DFT results

With r²SCAN on HSE06 geometries, we obtain for Cu on Ga's site in wurtzite GaN in P63mc (charge -1, spin 1/2, about Cs symmetry, nucleus: Ga with 4 N at 1.92 to 1.97 Å, 3.14 Å from the atom with the most spin) (remark: the isotropic part lacks core polarization; in a test radical the isotropic part was over 25% off the all-electron value) a Fermi contact term for ⁶⁹Ga of -30.6 MHz and a Ga-69 dipolar hyperfine constant A_dip (A∥ = A_iso + 2A_dip) of 0.86 MHz.

Calculations on a C atom (bonded to 3 H and Si; one of 2 alike) of intact adsorbed SiMe2(NMe2)2 on bare, unpassivated amorphous InGaZnO4 (at a coverage of 0.86/nm²) with r²SCAN on r²SCAN+rVV10 geometries (remark: one small patch, and a learned potential made the glass) yield an atoms-in-molecules (AIM) charge on C in the ground state of -0.77 e, a C Bader charge (core-hole state, incl. hole charge) of -1.46 e, a change in adsorbate Bader electron population from the ground state to the core-hole state (overestimates electron transfer) of 0.13 and a spread of initial-state C 1s binding-energy shifts over like sites (maximum minus minimum) of 0.16 eV.

With ωB97M-V//ωB97X-D3(BJ), we obtain for the gas-phase dissociation CH3CF=CH2⁺ → CH3CFCH⁺ + H (parent molecule: 2-fluoropropene) (remark: not checked against measurements) an energy of dissociation at 0 K of 4.40 eV.

With r²SCAN, we obtain for polar orthorhombic HfO2 (space group 29) with a cation-site Ti fraction of 12.5% (mechanically free, single SQS configuration Hf28Ti4O64, uniform polarization flip, spacer layers turn polar and polar layers turn into spacers) (remark: the same calculation in r2SCAN+rVV10 missed its lab check; real films switch at far lower fields) an E_c (intrinsic, max. path slope, forward) of 15.1 MV/cm and an intrinsic coercive field from the maximum slope of the switching path, backward of 17.2 MV/cm.

With RPBE + Boltzmann transport, we obtain for InPdLi2 in F-43m, No. 216 (remark: the same calculation in r2SCAN missed its lab check) a carrier mean free path of the electrons at 295 K, as the ρλ product over the electron-phonon resistivity of 9.91 nm and a current-weighted mean electron scattering length λ_mfp at 295 K of 10.5 nm.

With r²SCAN ΔSCF on r²SCAN+rVV10 geometries, we obtain for an N atom (in C2CoNO3; bonded to O and Co, and to Ru of the surface) of reacted Co(CO)3(NO) (split into C2CoNO3 (on Al and Ru) and CO (on Ru)) on bare RuAl(110) (coverage 1.00 per nm²) (remark: not checked against measurements; other products may be lower) a ΔBE(N 1s) vs. N bonded to O and Co in Co(CO)3(NO)(g), bare-surface work function added of -3.80 eV, an initial-state part of the N 1s shift (relative to N bonded to O and Co in gaseous Co(CO)3(NO), after adding the adsorbate-free surface's work function) of -0.77 eV and a final-state (screening) part of the N 1s shift (relative to N bonded to O and Co in gaseous Co(CO)3(NO), after adding the adsorbate-free surface's work function) of -3.03 eV.

With transition-state theory on r²SCAN+rVV10, we obtain for the reaction BCl3(g) → BCl2* + Cl* (dissociative adsorption; BCl2 goes to the Si rest atom and Cl to the Si adatom) at an adatom and the nearest rest atom (bare Si and bare Si) on clean Si(111)-2×2 with adatoms (1.54 nm² cell) (remark: this method missed its lab check on barriers) a log10 k for the surface reaction of the adsorbed reactant (k in s⁻¹, 400 °C) of 11.0, a log10 k for the surface reaction of the adsorbed reactant (k in s⁻¹, 600 °C) of 11.3, a log10 k for the surface reaction of the adsorbed reactant (k in s⁻¹, 800 °C) of 11.6 and a log10 k for the surface reaction of the adsorbed reactant (k in s⁻¹, 1000 °C) of 11.7.

Calculations on monoclinic ZrO2 in P21/c with r²SCAN yield a distance from Zr to each of its 4th through 5th closest O neighbors of 2.17 Å, a Zr–O stretching force constant for the 4th to 5th nearest O atoms of 3.2 eV/Å², an interatomic distance r(Zr–O) to the 6th closest O atom of 2.26 Å, a Zr–O stretching force constant for the 6th nearest O atom of 1.2 eV/Å², an interatomic distance r(Zr–O) to the 7th closest O atom of 2.26 Å and a Zr–O stretching force constant for the 7th nearest O atom of -0.1 eV/Å².

Calculations on the W-Cl pair (W on Cu's site and Cl on Cu's site) in Cu in Fm-3m (108-site supercell, 3.96 Å apart, on lattice sites 3.57 Å apart, sharing no host neighbours) with r²SCAN yield a shortest chlorine-copper distance of 2.41 Å and an off-centre shift of chlorine relative to its lattice site of 0.36 Å.

With r²SCAN, we obtain for interstitial H (charge 0; as H on metal; nearest metals Zn at 1.8 Å, In at 2.0 Å, Zn at 3.1 Å, In at 3.1 Å and Zn at 3.1 Å) in a-InGaZnO (In:Ga:Zn = 4:2:3) (remark: not checked against measurements; a learned potential made the glass; the structure isn't a minimum in HSE06; this form is never the stable one in HSE06) an rms width of the whole ESR spectrum from In, Ga and H hyperfine coupling of 16.9 mT, an rms width of the whole ESR spectrum from In, Ga and H hyperfine coupling with the dominant nucleus omitted of 13.1 mT and a spin participation number divided by the number of atoms in the cell (N ≈ 170) of 0.046.

Calculations on the gas-phase ion-pair formation e⁻ + GeMe(NH2) → Ge(NH2)⁺ + CH3⁻ + e⁻ with B2GP-PLYP-D3(BJ)//ωB97X-D3(BJ) (remark: not checked against measurements) yield a thermochemical onset at 0 K of 9.55 eV.

Calculations on an In atom (neighbours O at 2.08, 2.08, 2.17, 2.22 and 2.29 Å; H at 2.38 Å; nearest metal Ga at 3.06 Å; 2.38 Å from the defect) at an O vacancy holding two H (charge +1; as H2; the missing O was bonded to 1 In and 2 Ga; nearest metals Ga at 1.9 Å, Ga at 2.2 Å, In at 2.4 Å, Ga at 3.3 Å and Ga at 3.6 Å) in amorphous In-Ga oxide (In:Ga = 1:5) with LAK on r²SCAN geometries (remark: not checked against measurements; a learned potential made the glass; the isotropic part lacks core polarization; this form is never the stable one in HSE06) yield an a_iso(¹¹⁵In) of 166 MHz, a smallest-magnitude principal value of the ¹¹⁵In hyperfine tensor of 151 MHz, a ¹¹⁵In hyperfine coupling tensor principal component (intermediate in magnitude) of 154 MHz and a strongest principal hyperfine coupling to the indium-115 nucleus of 193 MHz.

Calculations on the reaction H2O* + O* → 2 OH* on Si-terminated NbSi2(10-12) with r²SCAN+rVV10//rev-vdW-DF2 (remark: the same calculation in rev-vdW-DF2 missed its lab check; the surface itself rearranges) yield an activation energy relative to the separately adsorbed reactants of 0.17 eV.

Calculations on a Si atom (bonded to 4 O at 1.59 to 1.64 Å; 6.0 Å into the amorphous SiO2 from the interface at the N face (000-1) of Al0.25Ga0.75N) in a stack of SiO2 on polar-face Al0.25Ga0.75N with r²SCAN ΔSCF on HSE06 geometries (remark: atoms' shifts narrowly missed their lab check; one small model of the interface; the frozen core made Si's shifts 12% too large in test molecules) yield a Si 2p CLS vs. mean BE inside a-SiO2 of -0.14 eV.

Calculations on F_i at the 1/2⟨110⟩ 60° dislocation in Rh in Fm-3m, No. 225 (b = 1/2⟨110⟩, line direction ⟨110⟩, slip plane (111), defect spacing of 8.0 Å along the line) with RPBE on PBEsol geometries (remark: the same calculation in r2SCAN missed its lab check in other metals) yield a defect–dislocation binding energy, positive for attraction of 2.12 eV.

With r²SCAN + Landauer transport, we obtain for Co at the Σ7 (321) symmetric tilt boundary with a [-111] tilt axis in bcc tungsten (replacing W, 5.32 solute atoms per nm²) (remark: this method missed its lab check on pure metals' clean boundaries; the solute changed the boundary's structure; what a magnetic solute adds depends strongly on the functional; the functionals differ on the solute's moment; may not be converged) a specific resistance for spin-up electrons of 3.14 fΩ m² and a spin-down specific resistance of 2.96 fΩ m².

Calculations on the monoclinic β polymorph of Ga2O3 (C2/m) with Ga-site Lu doping (site fraction 8.33%, dopant density 3.2×10²¹/cm³) (neutral dopants periodically arranged on sites with 6-fold oxygen coordination, undoped lattice constants from r2SCAN, SOC omitted) with TASK on r²SCAN geometries (remark: not checked against measurements) yield an impurity potential seen by electrons 1.74 eV from E_C at a crystal momentum transfer of 0.87 Å⁻¹ (rms matrix element × V_cell) of 31 eV Å³.

Calculations on a substitutional arsenic impurity at the oxygen site (AsO) in α-Ga2O3 (-1 charge state, 1 × 10²⁰ defects per cm³, excluding scattering by free carriers, isotropic average) with PBEsol (partly with r²SCAN force constants) + T-matrix and Boltzmann transport (remark: the same calculation in r2SCAN missed its lab check on dopants that give free carriers; the defect's scattering is probably a little low) yield a k_L (T = 200 K) of 15.5 W/m-K, a k_L (T = 400 K) of 8.34 W/m-K and a k_L (T = 600 K) of 5.92 W/m-K.

With B3LYP-D4/C-PCM, we obtain for the aqueous cleavage of the Si-N bond of Si(OH)3-NHSi(CH3)3 (a cluster model of SiCN) by HF (3 further explicit waters, etchant at 1 mol/L, associative path) (remark: this method missed its lab check; ωB97M-V's Si-N barriers are far below those from measured etch rates) a G(top) − G(bottom) at 25 °C for the two points that set the ωB97M-V barrier of 28.5 kJ mol⁻¹.

Calculations on the surface reaction CH3C(CH)CHC(CH)CH3_ads → CH3C(C)CHC(CH)CH3_ads + H_ads on single-crystal Ru(10-15) with harmonic transition-state theory on optB88-vdW//rev-vdW-DF2 (remark: the same calculation in rev-vdW-DF2 missed its lab check on barriers) yield a log10 of the forward rate constant in s⁻¹ at 200 °C of 10.5, a log10 of the forward rate constant in s⁻¹ at 300 °C of 11.0, a log10 of the forward rate constant in s⁻¹ at 400 °C of 11.4 and a log10(k_rev/s⁻¹) at 300 °C, per site at unit coverages of 4.8.

Calculations on the Pd + Sn system (two neutral atoms in free space) (lowest state found, head-on (180° c.m. scattering), c.m. energies) with scalar-relativistic ωB97M-V (remark: not checked against measurements) yield an apsis of the collision at 1000 eV of 0.712 Å and an apsis of the collision at 3000 eV of 0.515 Å.

Calculations on Na interstitial in amorphous SiBCN with an H content of 8% (charge q = +1, average of all cells) with RPA on r²SCAN's orbitals (remark: not checked against measurements; the glass is a bond-switching model; the guest binds to a flaw of the glass in some cells; from 1 of 3 cells) yield a ΔE_m relative to r2SCAN for migration 10 Å from the lowest site of -0.01 eV.

Calculations on the gas-phase ion-pair formation e⁻ + RuF(CO) → RuF⁻ + CO⁺ + e⁻ with B2GP-PLYP-D3(BJ)//ωB97X-D3(BJ) (remark: not checked against measurements) yield a thermochemical onset at 0 K of 14.81 eV.

Calculations on the Ca + Os system (two neutral atoms in free space) (lowest electronic state found, unrestricted calculation) with scalar-relativistic r²SCAN yield an excess of α over β electrons at an interatomic distance of 0.3 Å of 0.00, an excess of α over β electrons at an interatomic distance of 0.35 Å of 0.00, an excess of α over β electrons at an interatomic distance of 0.4 Å of 0.00, an excess of α over β electrons at an interatomic distance of 0.45 Å of 0.00, an excess of α over β electrons at an interatomic distance of 0.5 Å of 0.00 and an excess of α over β electrons at an interatomic distance of 0.6 Å of 0.00.

With DD-PBE0 on HSE06 geometries, we obtain for a nitrogen–zinc defect pair (N_O–Zn_i) in wurtzite ZnO in P63mc, No. 186 (charge +2, spin 1/2, about C1 symmetry, nucleus: Zn with 3 O at 1.91 to 2.00 Å and 1 N at 2.20 Å, 2.2 Å from the atom with the most spin) (remark: the isotropic part lacks core polarization) a ⁶⁷Zn isotropic hyperfine interaction A_iso of -21.4 MHz and a ⁶⁷Zn dipolar hyperfine coupling T (A∥ = a_iso + 2T) of 4.71 MHz.

Calculations on D019 Rh3Mo in P63/mmc, No. 194 with r²SCAN + Boltzmann transport (remark: this method missed its lab check) yield an a-axis phonon-limited resistivity at 673 K of 45.4 μΩ·cm, an electron-phonon resistivity at 673 K along [001] of 44.7 μΩ·cm and an average electrical resistivity over crystal directions at 673 K, phonon scattering only of 45.1 μΩ·cm.

Calculations on silicon diffusing interstitially in MoN in Pnma, No. 62 (b < c < a) with PBEsol on r²SCAN geometries (remark: not checked against measurements; the perfect host can distort, which makes this less sure) yield an activation energy for migration in the [010] direction of 1.73 eV, an in-plane migration barrier, (100) plane of 1.80 eV, an activation energy for migration in three dimensions of 3.16 eV and a transition-state solution energy of Si, highest saddle, vs. elemental bulk Si of 7.96 eV.

With r²SCAN+rVV10, we obtain for polar orthorhombic (Pca21) Hf0.5Zr0.5O2 with S on 3.12% of the anion sites (fully relaxed Hf16Zr16O62S2 supercell, one special quasi-random structure) (remark: not checked against measurements) a K_VRH of 211 GPa and a G_VRH of 106 GPa.

With r²SCAN, we obtain for the Σ99 (771)[1-10] symmetric tilt grain boundary in diamond-cubic C (remark: a lower structure may exist) a r_min(C–C) of 1.45 Å.

Calculations on the F_S/V_S complex (vacancy on the opposite side of the layer) in free-standing monolayer 2H-MoS2 with dielectric-dependent range-separated hybrid r²SCAN (remark: such values missed their lab check) yield a (+1/0) CTL above the VBM of 1.10 eV, a donor ionization energy (+1/0) of 1.65 eV, a (+1/0) charge transition level relative to the vacuum level of -5.56 eV, an acceptor ionization energy (0/-1) of 2.18 eV, a (0/-1) CTL below the CBM of 0.57 eV and a (0/-1) charge transition level relative to the vacuum level of -4.48 eV.

With B3LYP-D4/C-PCM with no outer waters, we obtain for aqueous [YF3(OH)(H2O)2]⁻ (distorted octahedral, singlet) a length of the shortest Y–F bond of 2.138 Å, a longest Y–F bond length of 2.160 Å, an Y–O(hydroxide) bond distance of 2.202 Å, a minimum Y–O(H2O) bond distance of 2.481 Å and a d_max(Y–OH2) of 2.491 Å.

Calculations on the reaction AlF2* → AlF* + F* on Mo(110) with optB88-vdW//rev-vdW-DF2 (remark: the same calculation in rev-vdW-DF2 missed its lab check) yield an E_a from the adsorbed reactant of 0.51 eV.